Calculated properties

Compound; Symmetry; experiment; Functional; Remark; Result
Na₃Ti₂O₂(PO₄)₂F; Fmm2; -; r2SCAN meta-GGA; -; magnetic moment 0.00 μ_B/atom
barium pernitride; C2/c; -; r2SCAN+D3; -; magnetic moment 0.00 μ_B/atom
stannite-type Cu₂HgSnS₄; -; -; r2SCAN meta-GGA; -; volume 21.3 Å3/atom
Rb₃HfSbS₂; Cm; -; GGA-PBE; -; "density 4.05 g/cm3; energy above the convex hull of competing phases 45 meV per atom; E_coh 3.45 eV/atom"
vanadium diselenide; P3̄m1; -; GGA-PBEsol; the magnetic order is undecided; magnetic moment 0.00 μ_B/atom
HoCu3Br6; R3; -; r2SCAN meta-GGA; -; "density 4.89 g/cm3; energy above the convex hull of competing phases 48 meV per atom"
cesium silver indium chloride double perovskite; -; -; r2SCAN+rVV10, averaged at 300 K; -; ⟨m_h*⟩ 0.83 m_e
thallium antimony sulfide; P2/c; TlSbS2 (P-1): band gap = 1.42 eV (thermal gap, conductivity vs temperature); r2SCAN+rVV10; -; calculated bandgap energy 0.89 eV